Computed values

* gas-phase reaction Mg(NEtMe)2 → MgH(NEtMe) + MeN=CHMe: transition-state theory on ωB97M-V//PBE0-D3(BJ) (remark: not checked against measurements; the saddle lies below the separated products) log10 of the high-pressure-limit rate constant in s⁻¹ at 200 °C -0.1, log10 of the high-pressure-limit rate constant in s⁻¹ at 300 °C 2.3, log10 of the high-pressure-limit rate constant in s⁻¹ at 400 °C 4.0